Simulation summary

Formula	Symmetry	Case	Method	Result
Ca2N(11-20) surface	No. 166	film 5.3 angstroms in thickness	CHGNet 0.3.0 (machine-learned potential)	E_surf 0.6 J/m2
TaSi2(0 0 1) surface	No. 70	film 8.7 angstroms in thickness	GGA-PBEsol	density of states within about 0.2 eV of the Fermi energy 0.760 states/eV per atom
GeO2(0 0 1) surface	No. 141	film 13.7 angstroms in thickness	r²SCAN	CBM depth below vacuum 6.5 eV
Ga5P4Sb	No. 119	-	GGA-PBEsol	reciprocal of the direction-averaged inverse hole effective mass 0.175 m0; G_VRH 46.67 GPa; Hill-averaged Young's modulus 116.2 GPa; C11 148.3 GPa; C12 26.10 GPa